Simulation summary

Within r²SCAN with half a core hole, an O atom (neighbours Ga at 1.82 Å (which has 4 O), Zn at 2.00 Å (4 O), In at 2.18 Å (6 O)) in amorphous indium gallium zinc oxide with an atomic ratio of In:Ga:Zn = 1:4:1 (melt-quench model no. 5, without defects, 1 eV smearing, energy calibration from the experimental ZnO peak position) (remark: such values missed their lab check; a learned potential made the glass) is found to have an onset of the O K-edge absorption (where the cross-section reaches 0.25 Mb) of 531.89 eV, a centroid of the O K-edge absorption (over 528 to 548 eV) of 538.87 eV, a peak energy of the O K-edge absorption (1st of 3 peaks) of 535.2 eV, a peak energy of the O K-edge absorption (2nd of 3 peaks) of 538.0 eV and a peak energy of the O K-edge absorption (3rd of 3 peaks) of 544.6 eV.

An O atom (neighbours Ga at 1.84 Å (which has 5 O), Zn at 1.90 Å (4 O), Zn at 1.93 Å (3 O)) in non-crystalline Ga-Zn oxide of metal composition Ga:Zn = 2:1 (melt-quench model no. 8, without defects, 1 eV smearing, energy calibration from the experimental ZnO peak position) was studied in r²SCAN with a full core hole (remark: such values missed their lab check; a learned potential made the glass), where its onset of the O K-edge absorption (where the cross-section reaches 0.25 Mb) equals 532.09 eV, its centroid of the O K-edge absorption (over 528 to 548 eV) equals 538.81 eV and its peak energy of the O K-edge absorption (the only peak) equals 537.4 eV.

Within LAK with a full core hole on r²SCAN geometries, an O atom (neighbours Zn at 2.16 Å (which has 4 O), In at 2.26 Å (6 O), In at 2.32 Å (6 O), In at 2.32 Å (6 O)) in non-crystalline In-Zn oxide of metal composition In:Zn = 2:1 (melt-quench model no. 6, without defects, 1 eV smearing, energy calibration from the experimental ZnO peak position) (remark: such values missed their lab check; a learned potential made the glass) is found to have an onset of the O K-edge absorption (where the cross-section reaches 0.25 Mb) of 531.06 eV, a centroid of the O K-edge absorption (over 528 to 548 eV) of 537.75 eV, a peak energy of the O K-edge absorption (1st of 4 peaks) of 532.8 eV, a peak energy of the O K-edge absorption (2nd of 4 peaks) of 537.1 eV, a peak energy of the O K-edge absorption (3rd of 4 peaks) of 545.3 eV and a peak energy of the O K-edge absorption (4th of 4 peaks) of 547.2 eV.

An O atom (neighbours Zn at 1.94 Å (which has 4 O), Zn at 1.94 Å (4 O), Zn at 1.98 Å (4 O), Zn at 2.05 Å (4 O)) in a-InGaZnO₄ (low density, 4.75 g/cc) (melt-quench model no. 4, without defects, 1 eV smearing, energy calibration from the experimental ZnO peak position) was studied in r²SCAN with half a core hole (remark: such values missed their lab check; a learned potential made the glass), where its onset of the O K-edge absorption (where the cross-section reaches 0.25 Mb) equals 531.84 eV, its centroid of the O K-edge absorption (over 528 to 548 eV) equals 539.15 eV, its peak energy of the O K-edge absorption (1st of 3 peaks) equals 534.2 eV, its peak energy of the O K-edge absorption (2nd of 3 peaks) equals 538.6 eV and its peak energy of the O K-edge absorption (3rd of 3 peaks) equals 545.0 eV.

Within r²SCAN with a full core hole, an O atom (neighbours In at 2.09 Å (which has 5 O), In at 2.10 Å (5 O), In at 2.15 Å (5 O)) in amorphous indium gallium zinc oxide with an atomic ratio of In:Ga:Zn = 3:1:2 (melt-quench model no. 6, without defects, 1 eV smearing, energy calibration from the experimental ZnO peak position) (remark: such values missed their lab check; a learned potential made the glass) is found to have an onset of the O K-edge absorption (where the cross-section reaches 0.25 Mb) of 531.24 eV, a centroid of the O K-edge absorption (over 528 to 548 eV) of 538.11 eV, a peak energy of the O K-edge absorption (1st of 5 peaks) of 532.7 eV, a peak energy of the O K-edge absorption (2nd of 5 peaks) of 535.5 eV, a peak energy of the O K-edge absorption (3rd of 5 peaks) of 538.4 eV and a peak energy of the O K-edge absorption (4th of 5 peaks) of 542.2 eV.

An O atom (neighbours Zn at 1.95 Å (which has 4 O), Zn at 2.00 Å (4 O), Zn at 2.03 Å (5 O), In at 2.10 Å (5 O)) in amorphous indium gallium zinc oxide with an atomic ratio of In:Ga:Zn = 2:1:2 (melt-quench model no. 5, without defects, 1 eV smearing, energy calibration from the experimental ZnO peak position) was studied in r²SCAN with a full core hole (remark: such values missed their lab check; a learned potential made the glass), where its onset of the O K-edge absorption (where the cross-section reaches 0.25 Mb) equals 532.06 eV, its centroid of the O K-edge absorption (over 528 to 548 eV) equals 538.66 eV, its peak energy of the O K-edge absorption (1st of 2 peaks) equals 534.5 eV and its peak energy of the O K-edge absorption (2nd of 2 peaks) equals 539.6 eV.

Within r²SCAN with half a core hole, an O atom (neighbours Ga at 1.88 Å (which has 4 O), Zn at 2.06 Å (4 O), In at 2.15 Å (6 O), In at 2.44 Å (6 O)) in amorphous In-Ga-Zn oxide (In:Ga:Zn = 1:1:2) (defect-free, quenched sample 5, 1 eV broadening, energy scale calibrated to ZnO's measured peak) (remark: such values missed their lab check; a learned potential made the glass) is found to have an onset of the O K-edge absorption (where the cross-section reaches 0.25 Mb) of 532.11 eV, a centroid of the O K-edge absorption (over 528 to 548 eV) of 538.46 eV, a peak energy of the O K-edge absorption (1st of 3 peaks) of 534.3 eV, a peak energy of the O K-edge absorption (2nd of 3 peaks) of 537.8 eV and a peak energy of the O K-edge absorption (3rd of 3 peaks) of 543.1 eV.

An O atom (neighbours Ga at 1.83 Å (which has 4 O), Ga at 1.84 Å (5 O), Zn at 2.03 Å (5 O)) in non-crystalline Ga-Zn oxide of metal composition Ga:Zn = 5:1 (quench 4, defect-free, rearranged to lower energy, 1 eV broadening, energies calibrated to expt. ZnO peak) was studied in r²SCAN with half a core hole (remark: such values missed their lab check; a learned potential made the glass), where its onset of the O K-edge absorption (where the cross-section reaches 0.25 Mb) equals 532.81 eV, its centroid of the O K-edge absorption (over 528 to 548 eV) equals 539.12 eV, its peak energy of the O K-edge absorption (1st of 3 peaks) equals 534.6 eV, its peak energy of the O K-edge absorption (2nd of 3 peaks) equals 536.7 eV and its peak energy of the O K-edge absorption (3rd of 3 peaks) equals 540.2 eV.

Within LAK with a full core hole on r²SCAN geometries, an O atom (neighbours Zn at 1.94 Å (which has 4 O), Zn at 1.95 Å (4 O), Zn at 2.09 Å (5 O), In at 2.15 Å (5 O)) in non-crystalline In-Zn oxide of metal composition In:Zn = 1:5 (melt-quench model no. 4, without defects, 1 eV smearing, energy calibration from the experimental ZnO peak position) (remark: such values missed their lab check; a learned potential made the glass) is found to have an onset of the O K-edge absorption (where the cross-section reaches 0.25 Mb) of 531.60 eV, a centroid of the O K-edge absorption (over 528 to 548 eV) of 538.59 eV, a peak energy of the O K-edge absorption (1st of 2 peaks) of 534.3 eV and a peak energy of the O K-edge absorption (2nd of 2 peaks) of 538.4 eV.

Within r²SCAN with a full core hole, an O atom (neighbours In at 2.05 Å (which has 5 O), In at 2.06 Å (5 O), In at 2.16 Å (6 O); 2.6 Å from the defect) at an O vacancy (charge +2; the missing O was bonded to 4 In; nearest metals In at 2.3 Å, In at 2.4 Å, In at 2.5 Å, In at 2.8 Å and In at 3.0 Å) in non-crystalline In-Ga oxide of metal composition In:Ga = 2:1 (spectral broadening 1 eV, measured ZnO peak used as the energy calibration standard) (remark: such values missed their lab check; a learned potential made the glass) is found to have an onset of the O K-edge absorption (where the cross-section reaches 0.25 Mb) of 531.22 eV, a centroid of the O K-edge absorption (over 528 to 548 eV) of 538.44 eV, a peak energy of the O K-edge absorption (1st of 4 peaks) of 532.4 eV, a peak energy of the O K-edge absorption (2nd of 4 peaks) of 536.1 eV, a peak energy of the O K-edge absorption (3rd of 4 peaks) of 540.8 eV and a peak energy of the O K-edge absorption (4th of 4 peaks) of 545.2 eV.

Within r²SCAN with a full core hole, an O atom (neighbours Ga at 1.82 Å (which has 4 O), Ga at 1.88 Å (4 O), Zn at 2.03 Å (5 O); 3.13 Å from the defect) at an O vacancy (charge 0; the missing O was bonded to 2 Ga and 1 Zn; nearest metals Ga at 1.6 Å, Ga at 1.9 Å, Zn at 2.6 Å, Ga at 3.0 Å and Ga at 3.1 Å) in amorphous indium gallium zinc oxide with an atomic ratio of In:Ga:Zn = 1:2:1 (spectral broadening 1 eV, measured ZnO peak used as the energy calibration standard) (remark: such values missed their lab check; a learned potential made the glass) is found to have an onset of the O K-edge absorption (where the cross-section reaches 0.25 Mb) of 532.36 eV, a centroid of the O K-edge absorption (over 528 to 548 eV) of 538.67 eV, a peak energy of the O K-edge absorption (1st of 2 peaks) of 534.0 eV and a peak energy of the O K-edge absorption (2nd of 2 peaks) of 537.8 eV.

Within LAK with a full core hole on r²SCAN geometries, an O atom (of a hydroxyl; neighbours Zn at 1.98 Å (which has 4 O), In at 2.15 Å (5 O), Zn at 2.20 Å (4 O); H at 1.004 Å; 1.0 Å from the defect) at interstitial H (charge +1; as a hydroxyl; nearest metals Zn at 2.5 Å, Zn at 2.5 Å, In at 2.6 Å, Zn at 2.9 Å and Zn at 2.9 Å) in non-crystalline In-Zn oxide of metal composition In:Zn = 1:1 (spectral broadening 1 eV, measured ZnO peak used as the energy calibration standard) (remark: such values missed their lab check; a learned potential made the glass) is found to have an onset of the O K-edge absorption (where the cross-section reaches 0.25 Mb) of 533.13 eV, a centroid of the O K-edge absorption (over 528 to 548 eV) of 539.39 eV, a peak energy of the O K-edge absorption (1st of 2 peaks) of 539.1 eV and a peak energy of the O K-edge absorption (2nd of 2 peaks) of 544.2 eV.